Computed values

Q: What does ωB97M-V//r²SCAN+rVV10 give for the etch step (*O)SiF3 + HF(g) + HF(g) → *OH + HF(g) + SiF4(g) (HF breaking the last Si-O back bond, with a second HF as the proton's relay; once the site has reacted with 1 HF) on α-quartz SiO2(0001) with a geminal silanol density of 9.7 × 10^14 OH/cm² (1.44 nm² cell) (remark: r2SCAN+rVV10 missed its lab check on barriers; a higher saddle may lie on the way; other bonds change too; the saddle covers only a later part of the step)?
A: The activation barrier (from the adsorbed state) is 0.98 eV, the transition-state energy (relative to the separated reactants) is 0.01 eV and the overall barrier (largest rise from any state to a later one, desorption included) is 0.98 eV.